compound & symmetry & method & result \\
\hline
Fr$_{2}$NaGaP$_{2}$ & Ibam & r²SCAN+rVV10 shifted to the HSE06 gap & refractive index in the long-wavelength limit 2.66; ε$_{inf}$ 7.09; RI at 589 nm 3.17; Δn (long-wavelength limit) 0.152; Δn at 589 nm 0.233; threshold energy for direct absorption of 1 per micrometer 1.93 eV \\
CaGa$_{2}$Se$_{4}$ & I422 & r²SCAN+rVV10 shifted to the HSE06 gap & refractive index in the long-wavelength limit 2.52; ε$_{inf}$ 6.36; RI at 589 nm 2.68; Δn (long-wavelength limit) 0.217; Δn at 589 nm 0.261; Abbe number V$_{d}$ 13 \\